Calculated properties

Within Stillinger-Weber (force field), Hg2Zn3S5 (space group Imm2) is found to have a bulk elastic modulus of 77 GPa.
Within r2SCAN, the (110) surface of MgScRhZn (space group F-43m) (4.5 Å film) is found to have a work function of 3.4 eV.
Within vdW-DF-C09, the (110) surface of CoAg3Cu2 (space group C2/m) (10.3 Å film) (remark: doubtful: it includes the strain energy of another functional's geometry) is found to have a surface energy σ of 1.8 J/m2.
CdZrBi (space group P4/nmm) was studied in r2SCAN, where its density of states within about 0.4 eV of the Fermi energy equals 0.463 states/eV per atom.